We ran rev-vdW-DF2 on Hf(HN(CH3)2)(N(CH3)2)3(NH2) adsorbed on Hf/N-terminated HfN(100) (remark: the program warned about an electronic state) and found that its closest Hf(ads)–N(surf) contact is 2.15 Å, its shortest Hf(adsorbate)–Hf(surface) bond length is 3.11 Å, its closest N(ads)–Hf(surf) contact is 2.28 Å, its maximum Hf-N bond length within the adsorbate is 2.48 Å and its maximum C-N bond length within the adsorbate is 1.48 Å.